Simulation summary

Crystal	Theory	Remark	E_segr vs the solute in its ground-state site in bulk Cu (<0 = bound) [eV]
bismuth grain-boundary diffusion along the CSL Σ5 (210)[001] symmetric tilt boundary in face-centred cubic copper	DFT-r2SCAN	this method missed its lab check	-1.81